DFT results

Calculations on HfNF (F-43m) with PET-MAD-S 1.6 (machine-learned potential) yield a bulk modulus B of 228 GPa.
With SCAN, we obtain for W4S5Se3 (Pm) (+3% biaxial strain in the (001) plane, other dimensions held) a harmonic average of the effective mass of holes over crystal directions of 0.675 m₀.
Calculations on a two-dimensional crystal of Bi3SbTe6 (uniaxial Δa/a0 = +2%, with a the shortest lattice vector) with SCAN yield an E_vac − E_VBM of 5.44 eV.
Calculations on Sr2ZrNbO6 (C2/m) with DFT (PBE) yield a V/N of 13.7 Å3/atom.
With CHGNet 0.3.0 (machine-learned potential), we obtain for ZnMgO2 (No. 156) a V/N of 12.3 Å3/atom.
With MACE-MPA-0 (machine-learned potential), we obtain for Zn2SiGeN4 (No. 7) (biaxial ε∥ = -1%, (001) plane) a V/N of 11.1 Å3/atom.
With DFT (PBEsol), we obtain for ZrHfBa2O6 (No. 123) (pressurized to 1.5 GPa) (remark: doubtful) a harmonic average of the effective mass of holes over crystal directions of 1.201 m₀.
With vdW-DF2, we obtain for AgNiMn2 (No. 123) a density of states N(E) averaged over approximately EF ± 0.2 eV of 0.662 states/eV per atom, an average vF of 3.539 10⁵ m/s, a DOS spin polarization near EF of -59.52 % and a largest single-site spin moment (m_max) of 3.692 Bohr magnetons.
Calculations on wurtzite GaN (P63mc) with DFT (PBEsol) yield an arithmetic mean of the Voigt and Reuss shear moduli of 108.2 GPa, a modulus of elasticity (Hill average) of 272.6 GPa, a C11 of 346.2 GPa, a C12 of 127.4 GPa and a C13 of 91.78 GPa. Experiment gives GaN (P63mc) a shear modulus of 121 GPa (wurtzite, single crystal, indentation), a Young's modulus of 308 GPa (single crystal), a C11 of 374 GPa (wurtzite), a C12 of 145 GPa (wurtzite, single crystal, bulk) and a C13 of 106 GPa (wurtzite, single crystal, bulk).
With DFT (PBEsol), we obtain for Sb2InP3 (No. 187) a density ρ of 4.817 g cm⁻³, a mean NN distance of 2.649 Å, an a-axis length of 4.589 Å, a lattice parameter c of 8.530 Å and an average In-site bond length (5 nearest neighbors) of 2.691 Å.
Calculations on NbInS4 (No. 82) with DFT (PBEsol) yield a formation energy per atom of -0.59 eV atom⁻¹.
Calculations on 3C-SiC (F-43m) (+2% biaxial strain in the (001) plane) with DFT (PBEsol) yield a strain energy of 10.41 meV/atom and an average in-plane stress (tensile positive) of 8.052 GPa.